Computed values

| formula | symmetry | system | functional | remark | result |
|---|---|---|---|---|---|
| GaAs | - | Li_{Ga}, in the q = -2 charge state | r²SCAN | - | distance from Li to As (the 4 nearest As) 2.42 Å; stretching force constant between Li and As (the 4 nearest As) 3.4 eV/Å² |
| gaseous IrCp(CNMe) | - | name: (cyclopentadienyl)(methyl isocyanide)iridium | r2SCAN-D4//ωB97X-D3(BJ) | not checked against measurements; a ground state's spin is unsure | vertical ionization energy 6.29 eV; adiabatic ionization energy 6.16 eV; vertical electron affinity 0.58 eV; adiabatic electron affinity 1.46 eV |
| SiC | F-43m | interstitial He at the antiphase boundary on (110), with an in-plane translation away from the ideal structure, q = 0 | r²SCAN | - | distance from He to its nearest atom (on the lowest site in the fault) 1.93 Å; distance from He to its nearest atom (far from the fault) 1.944 Å; relaxation volume (far from the fault) 3.9 Å³ |
| amorphous In-Ga-Zn oxide (In:Ga:Zn = 5:1:6) | - | Zn atom (neighbours O at 1.98, 2.03, 2.08, 2.15 and 2.49 Å; nearest metal Zn at 2.91 Å; 3.92 Å from the defect) at an O vacancy (charge +1; the missing O was bonded to 1 In, 1 Ga and 2 Zn; nearest metals Ga at 1.6 Å, In at 2.1 Å, Zn at 2.2 Å, Zn at 2.9 Å and Zn at 2.9 Å) | LAK on r2SCAN geometries | a learned potential made the glass; it may ionize in a larger cell; this form is never the stable one in HSE06 | net s spin on the atom (in its PAW sphere) 0.003 electrons; net p spin on the atom (in its PAW sphere) 0.003 electrons; net d spin on the atom (in its PAW sphere) 0.003 electrons |
| nanosheet of WSe2 with 5 layers arranged as AbA BcB AbA CaC AcA | - | registry given bottom first, anions in caps | optB86b-vdW | not checked against measurements | valence band maximum relative to the vacuum above -4.989 eV; conduction band minimum relative to the vacuum above -3.937 eV |
| elementary step IrCl(CO)3* + AlI3* → Ir(CO)3* + AlClI3* on Al/Ir-terminated IrAl(110) | - | - | harmonic transition-state theory on r2SCAN+rVV10//rev-vdW-DF2 | the same calculation in rev-vdW-DF2 missed its lab check on barriers; the barrier may be far too high, as the path may not begin at the reactant's lowest pose; only an estimate, as no saddle converged | log10 of the forward rate constant in s⁻¹ (200 °C, per site at unit coverages) 4.4; log10 of the forward rate constant in s⁻¹ (300 °C, per site at unit coverages) 5.9; log10 of the forward rate constant in s⁻¹ (400 °C, per site at unit coverages) 7.0 |
| HfO2(-111) (monoclinic, hydroxylated, terminal OH 2.3/nm², bridging OH 2.3/nm²) | - | band of the torsion of OH bonded to Hf (one mode per cell) at the reacting site before the step (O)2HfCl2* + H2O → (O)2HfCl(OH)* + HCl (earlier: HfCl4 binds at O-H and loses Cl as HCl, then the grafted group loses Cl as HCl to another O-H), in-plane cell area of 1.3 nm² | PBEsol | not checked against measurements; rough, from few k-points | infrared intensity (per cell, summed over both in-plane directions) 54 km/mol |
| tBuNH2 adsorbed on bare Ir(111) | - | molecular adsorbate, areal density 0.98 nm⁻² | r2SCAN+rVV10 | this method missed its lab check | adsorption energy (negative if bound) -1.74 eV |
| bare W(110) | - | Si2Cl6 adsorbed on a full inhibitor layer of butanethiol (bound by BuSH → C4H9* + S* + ½ H2; 2.7 per nm²), 1.48 nm² cell | optB88-vdW//r2SCAN+rVV10 | not checked against measurements | molecular adsorption energy (negative if bound) -0.86 eV |
| isolated neutral S–Co atom pair | - | lowest-energy state found, with respect to the isolated atoms | scalar-relativistic MP2 | not checked against measurements | interaction energy (1.3 Å apart) 10.31 eV; interaction energy (1.4 Å apart) 5.403 eV; interaction energy (1.5 Å apart) 1.813 eV; interaction energy (1.6 Å apart) -0.406 eV |
| bare Cu(111) | - | reaction [C5H7O2]* + Hf(MeCp)2Me(OMe) → Me* + [C5H7O2]Hf(MeCp)2(OMe)* (Hf(MeCp)2Me(OMe) = methoxo(methyl)bis(methylcyclopentadienyl)hafnium) at a full inhibitor layer of acetylacetone (enol) (bound by Hacac → C5H7O2* + ½ H2; 2.7 per nm²), 1.48 nm² cell | r2SCAN+rVV10 | not checked against measurements; a product has no bond to the surface, and might desorb | reaction energy (from the separated reactants to the adsorbed products) -1.48 eV |
| amorphous indium gallium zinc oxide with an atomic ratio of In:Ga:Zn = 3:1:1 | - | In atom (bonded to 6 O; 3.37 Å from the defect) at an O vacancy (charge +2; the missing O was bonded to 1 In and 2 Ga; nearest metals Ga at 2.0 Å, In at 2.1 Å, Ga at 2.3 Å, Zn at 2.7 Å and In at 3.4 Å) | r²SCAN | such values missed their lab check, which had only other elements; a learned potential made the glass; the sign means little, as η is near 1 | quadrupole coupling C_Q of ¹¹⁵In -144 MHz; field-gradient asymmetry η 0.97 |